Calculations on interstitial O near the a-ZrO<sub>2</sub>/a-Al<sub>2</sub>O<sub>3</sub> interface (at a depth of 2.6 Å in amorphous Al<sub>2</sub>O<sub>3</sub> from interface 2, bonded to 2 Al + 1 O for q = +2 and to 3 Al for q = -2) with DFT-HSE06 (remark: one site in one model; a metastable level; this method missed its lab check) yield a thermodynamic transition level ε(+2/+1) relative to the valence band maximum of amorphous ZrO<sub>2</sub> of 1.50 eV, a separation between the amorphous ZrO<sub>2</sub> conduction-band edge and the +2/+1 trap level, E<sub>C</sub> − E<sub>t</sub> of 3.56 eV, a thermodynamic transition level ε(+2/+1) relative to the valence band maximum of amorphous Al<sub>2</sub>O<sub>3</sub> of 1.20 eV and a separation between the amorphous Al<sub>2</sub>O<sub>3</sub> conduction-band edge and the +2/+1 trap level, E<sub>C</sub> − E<sub>t</sub> of 4.24 eV.
With r²SCAN ΔSCF on r²SCAN+rVV10 geometries, we obtain for a W atom (in C10H24N3W; bonded to 3 N, and to 2 O of the surface) of the adsorbed product of the step O-H* + W(NtBu)2(NMe2)2 → O-W(NtBu)2(NMe2)* + HNMe2 on OH-terminated m-HfO<sub>2</sub>(-111) (terminal OH: 2.3 nm⁻², bridging OH: 2.3 nm⁻²) (adsorbed at an areal density of 0.76/nm²) (remark: its lab check passed, but had no case like this; its calibration, in a metal, may not carry over; the product may have lower forms; less sure for a transition metal in a compound) a W 4f7/2 core-level binding energy (CLBE, from the surface's pre-adsorption vacuum level, aligned to one measured peak) of 38.72 eV.
Calculations on Ti at an interstitial site in 1T-HfS<sub>2</sub> with r²SCAN+rVV10 with HSE06 band edges (remark: a lower state may be missing; a charge may not be stable) yield a ZPL of the conduction-band-to-defect transition (initial charge state +3) of 0.95 eV, a relaxation energy E<sub>rel</sub> (electron capture, initial charge +3) of 0.22 eV, a mean phonon energy of the q → q − 1 electron-capture transition with q = +3 of 36 meV, a lower bound on the Huang–Rhys factor S for electron capture in charge state +3 of 6.0, a classical ΔE<sub>b</sub> for nonradiative electron capture at charge +3 of 0.62 eV and an emission linewidth at 300 K for electron capture by the +3 charge state of 0.27 eV.
Calculations on the Au–C complex (Au<sub>Si</sub>–C<sub>i</sub>) in diamond cubic Si (total spin moment of 0 μB in the -1 charge state and 1 μB in the -2 charge state) with HISS + one-dimensional multiphonon theory with HSE06 coupling (remark: the same atoms are lower as another defect; the spin is unsure; may be a broken-symmetry spin state; such values missed their lab check badly, and real capture can be far faster) yield an electron trapping cross-section at 300 K, direct multiphonon mechanism, trap charge -1 before capture of 3.1e-17 cm².
With r²SCAN+rVV10, we obtain for Ba-doped antipolar orthorhombic Pbca ZrO<sub>2</sub> with 6.25% Ba on the cation sites and 3.12% charge-compensating O vacancies on the O sites (in-plane lattice fixed to the polar phase's (111) plane at 0% biaxial strain, most stable orientation of this phase, one Zr<sub>30</sub>Ba<sub>2</sub>O<sub>62</sub> special quasirandom structure) (remark: not checked against measurements) a ΔE relative to the polar Pca2_1 film of -21.6 meV per formula unit.
Calculations on the reaction of Si(OSiH<sub>3</sub>)<sub>2</sub>F–OSiH<sub>3</sub> (model compound for SiO<sub>2</sub>) with H<sub>3</sub>PO<sub>4</sub> and the H<sub>3</sub>O⁺ ion that cleaves the Si–O linkage in water (explicit solvation by 3 extra waters, 1 molar etchant in preassociated form, associative channel) with PBE0-D3(BJ)/SMD//B3LYP-D4 (remark: this method missed its lab check) yield a Gibbs energy change ΔG for forming the prereaction complex from the separated reactants at 25 °C of 28.6 kJ mol⁻¹, a Gibbs energy of activation Δ‡G for TS1 measured from the isolated reactants (formation of the Si-O bond, 25 °C) of 66.1 kJ mol⁻¹, a relative Gibbs energy of intermediate 1 (adduct, 25 °C, separated reactants = 0) of 54.3 kJ mol⁻¹, a relative Gibbs energy of TS2 (hydrogen transfer, 25 °C, separated reactants as zero) of 61.5 kJ mol⁻¹ and a Gibbs energy ΔG of the Si–O bond-breaking transition state TS3 at 25 °C referenced to infinitely separated reactants of 70.1 kJ mol⁻¹.
With HSE06 on r²SCAN geometries, we obtain for an O atom (bonded to 2 Ga and 1 Zn; 3.55 Å from the defect) at an O vacancy (charge +2; the missing O was bonded to 1 Ga and 3 Zn; nearest metals Ga at 2.1 Å, Zn at 2.7 Å, Zn at 2.8 Å, Zn at 2.9 Å and Ga at 3.2 Å) in amorphous Ga-Zn mixed oxide with a molar Ga-to-Zn ratio of 1:1 (remark: such values missed their lab check; a learned potential made the glass; includes a lasting rearrangement of the glass) a ¹⁷O quadrupolar coupling constant C_Q of 5.90 MHz.
With r²SCAN+rVV10, we obtain for (La + P)-doped rutile TiO<sub>2</sub> (16-f.u. cell, Ti sites substituted with 1 La and 1 P) (space group P1, lowest-energy configuration sampled, fully relaxed at zero pressure, a ≤ b in the parent rutile frame) (remark: not checked against measurements; the rutile cell is partly reconstructed; the rutile cell can't hold a distortion that may lower it) a unit cell parameter a of 4.620 Å, a cell parameter along the b axis of 4.686 Å, a c of 3.008 Å, a unit-cell volume per formula unit (V/Z) of 32.55 Å³ and a greatest deviation of any interaxial angle from 90° of 1.2 degrees.